DFT results

With N12, we obtain for Pt3RhCu2Al6 [I4mm] ((001)-plane biaxial strain: +2%) a volume of 14.0 Å³ per atom.